{"formula": "HCl-induced splitting of GeH₂(SiH₃)-OH (SiGe model cluster) at its Ge–O bond under aqueous conditions", "case": "3 additional explicit water molecules, 1 M preassociated etchant, associative pathway", "xc": "ωB97M-V/SMD//B3LYP-D4", "remark": "this method missed its lab check", "Gibbs free energy barrier at 25 °C (largest rise from the reactants or any preceding minimum) [kJ/mol]": 23.6, "log10 k (Eyring, per bond, k in s⁻¹, 25 °C, 1 M preassociated etchant)": 8.7}
{"formula": "aqueous-phase reaction in which H₂O₂ oxidizes the Si-H bond of a Si(GeH₃)(SiH₃)(OH)-H cluster used to model SiGe", "case": "3 further explicit waters, etchant at 1 mol/L, a second alternative to the lowest path found, one-step oxidation", "xc": "ωB97M-V/SMD//B3LYP-D4", "remark": "this method missed its lab check; probably too high, as this functional overestimates saddles with a long O-O bond", "Gibbs free energy barrier at 25 °C (largest rise from the reactants or any preceding minimum) [kJ/mol]": 162.7}
{"formula": "aqueous-phase silicon–oxygen bond scission by HF in silicon oxynitride modeled as the SiF₃-OSi(NH₂)₃ cluster", "case": "microsolvated by 3 extra waters, 1 mol/L etchant, associative route, not the most favorable path found", "xc": "PBE0-D3(BJ)/SMD//B3LYP-D4", "remark": "this method missed its lab check", "Gibbs free energy barrier at 25 °C (largest rise from the reactants or any preceding minimum) [kJ/mol]": 39.8}
{"formula": "reaction Si(SiH₃)₂F-SiH₃ + HF₂⁻ (Si-Si cleavage, aqueous, Si cluster model)", "case": "microsolvated by 3 extra waters, 1 mol/L etchant, associative route, not the most favorable path found", "xc": "ωB97M-V/C-PCM//B3LYP-D4", "remark": "this method missed its lab check; rough, as a constrained structure stands in for a saddle", "Gibbs free energy barrier at 25 °C (largest rise from the reactants or any preceding minimum) [kJ/mol]": 75.2}
{"formula": "aqueous cleavage of the Si-O bond of Si(OSi(OH)3)(OH)2-OSi(OH)3 (a cluster model of SiO2) by HF with H3O⁺", "case": "3 additional explicit water molecules, 1 M preassociated etchant, associative pathway", "xc": "r²SCAN-D4/SMD//B3LYP-D4", "remark": "this method missed its lab check", "Gibbs free energy barrier at 25 °C (largest rise from the reactants or any preceding minimum) [kJ/mol]": 47.1, "log10 k (Eyring, per bond, k in s⁻¹, 25 °C, 1 M preassociated etchant)": 4.5}
{"formula": "aqueous cleavage of the B-O bond of B(OH)2-OSi(OH)3 (a cluster model of borosilicate glass) by NH2OH (by its O)", "case": "3 additional explicit water molecules, 1 M etchant, associative mechanism", "xc": "ωB97M-V/SMD//B3LYP-D4", "remark": "this method missed its lab check", "Gibbs free energy barrier at 25 °C (largest rise from the reactants or any preceding minimum) [kJ/mol]": 49.6, "log₁₀(k_TST/s⁻¹) per bond (25 °C, [etchant] = 1 M)": 4.1, "log10 k_Eyring (second order, per bond, k in L mol⁻¹ s⁻¹, dilute limit, 25 °C)": 4.1}
{"formula": "F⁻ attack on a Si(OSiH₃)(OH)F-OSiH₃ cluster representing SiO₂ with Si–O bond rupture in aqueous medium", "case": "3 additional explicit water molecules, 1 M etchant, associative mechanism", "xc": "ωB97M-V/C-PCM//B3LYP-D4", "remark": "this method missed its lab check", "Gibbs free energy barrier at 25 °C (largest rise from the reactants or any preceding minimum) [kJ/mol]": 66.4, "log₁₀(k_TST/s⁻¹) per bond (25 °C, [etchant] = 1 M)": 1.2}
{"formula": "aqueous cleavage of the Si-C bond of Si(OH)3-CH2OH (a cluster model of a low-k film, as made or after a plasma) by F⁻", "case": "3 additional explicit water molecules, 1 M etchant, associative mechanism", "xc": "DLPNO-CCSD(T)/CBS//B3LYP-D4 plus ωB97M-V/SMD solvation", "remark": "this method missed its lab check", "Gibbs free energy barrier at 25 °C (largest rise from the reactants or any preceding minimum) [kJ/mol]": 139.5, "log₁₀(k_TST/s⁻¹) per bond (25 °C, [etchant] = 1 M)": -11.6}
{"formula": "aqueous cleavage of the Si-H bond of Si(SiH3)3-H (a cluster model of silicon) by F⁻ with NH4⁺", "case": "3 additional explicit water molecules, 1 M preassociated etchant, associative pathway", "xc": "ωB97M-V/SMD//B3LYP-D4", "remark": "this method missed its lab check", "Gibbs free energy barrier at 25 °C (largest rise from the reactants or any preceding minimum) [kJ/mol]": 100.5, "log10 k (Eyring, per bond, k in s⁻¹, 25 °C, 1 M preassociated etchant)": -4.8}
{"formula": "wet-etch step in which HF and H₃O⁺ in water jointly break the In-O bond of the In₂O₃ cluster model In(OH)₂(H₂O)-OIn(OH)₂(H₂O)", "case": "microsolvated by 3 additional H2O, c(preassociated etchant) = 1 mol/L, entering ligand first adds to the metal center", "xc": "ωB97M-V/SMD//B3LYP-D4", "remark": "this method missed its lab check; the metal has fewer neighbors than in many solids, so may react far more easily than its film; the metal may hold too few waters; ωB97M-V's barriers on metals are below measured ones; forms with a further bridge, which can be much lower, were left out", "Gibbs free energy barrier at 25 °C (largest rise from the reactants or any preceding minimum) [kJ/mol]": 64.6, "log10 k (Eyring, per bond, k in s⁻¹, 25 °C, 1 M preassociated etchant)": 1.5}
{"formula": "H₃PO₄-assisted Si-O hydrolysis step in aqueous etching of SiO₂ (modeled by the SiF₃-OSi(OH)₂F cluster)", "case": "3 additional explicit water molecules, 1 M etchant, associative mechanism", "xc": "LC-ωPBE-D3(BJ)/SMD//B3LYP-D4", "remark": "this method missed its lab check; rough, as its top isn't a saddle", "Gibbs free energy barrier at 25 °C (largest rise from the reactants or any preceding minimum) [kJ/mol]": 38.6, "log₁₀(k_TST/s⁻¹) per bond (25 °C, [etchant] = 1 M)": 6.0}
{"formula": "aqueous-phase silicon–nitrogen bond scission by two HF in silicon nitride modeled as the Si(OH)₃-N(SiH₃)₂ cluster", "case": "3 additional explicit water molecules, 1 M preassociated etchant, associative pathway", "xc": "PBE0-D3(BJ)/SMD//B3LYP-D4", "remark": "this method missed its lab check; ωB97M-V's Si-N barriers are far below those from measured etch rates", "Gibbs free energy barrier at 25 °C (largest rise from the reactants or any preceding minimum) [kJ/mol]": 66.8, "log10 k (Eyring, per bond, k in s⁻¹, 25 °C, 1 M preassociated etchant)": 1.1}
{"formula": "aqueous cleavage of the Si-C bond of Si(OH)3-CH2OH (a cluster model of a low-k film, as made or after a plasma) by OH⁻", "case": "3 additional explicit water molecules, 1 M etchant, associative mechanism", "xc": "ωB97M-V/SMD//B3LYP-D4", "remark": "this method missed its lab check", "Gibbs free energy barrier at 25 °C (largest rise from the reactants or any preceding minimum) [kJ/mol]": 110.3, "log₁₀(k_TST/s⁻¹) per bond (25 °C, [etchant] = 1 M)": -6.5, "log10 k_Eyring (second order, per bond, k in L mol⁻¹ s⁻¹, dilute limit, 25 °C)": -5.3}
{"formula": "Ti-O bond breaking by OH⁻(aq) in TiO₂ modeled as a TiF₃-OTi(OH)₃ cluster", "case": "hydrolysis reaction, 3 additional explicit waters, etchant concentration 1 mol/L", "xc": "ωB97M-V/C-PCM//B3LYP-D4", "remark": "this method missed its lab check; the metal has fewer neighbors than in many solids, so may react far more easily than its film; the metal may hold too few waters; ωB97M-V's barriers on metals are below measured ones; forms with a further bridge, which can be much lower, were left out", "Gibbs free energy barrier at 25 °C (largest rise from the reactants or any preceding minimum) [kJ/mol]": 38.3, "log₁₀(k_TST/s⁻¹) per bond (25 °C, [etchant] = 1 M)": 6.1}
{"formula": "rupture of the Si–N bond of Si(NH₂)₂F-NHSiH₃ (a molecular model of silicon nitride) by the OH⁻ anion together with the N(CH₃)₄⁺ cation in water", "case": "3 additional explicit water molecules, 1 M preassociated etchant, associative pathway", "xc": "ωB97M-V/SMD//B3LYP-D4", "remark": "this method missed its lab check; probably overstates the barrier, as another protonated group would leave first; ωB97M-V's Si-N barriers are far below those from measured etch rates", "overall free-energy barrier ΔG‡ (25 °C, largest climb from the reactants or any earlier minimum, even an off-pathway one) [kJ/mol]": 51.5, "log10 k (Eyring, per bond, k in s⁻¹, 25 °C, 1 M preassociated etchant)": 3.8}
{"formula": "the aqueous cleavage of the Si-Si bond of SiH2(OH)-SiH(SiH3)2 (a cluster model of silicon) by F⁻", "case": "3 further explicit waters, etchant at 1 mol/L, associative path", "xc": "PBE0-D3(BJ)/SMD//B3LYP-D4", "remark": "this method missed its lab check", "Gibbs free energy barrier at 25 °C (largest rise from the reactants or any preceding minimum) [kJ/mol]": 41.8, "log₁₀(k_TST/s⁻¹) per bond (25 °C, [etchant] = 1 M)": 5.5}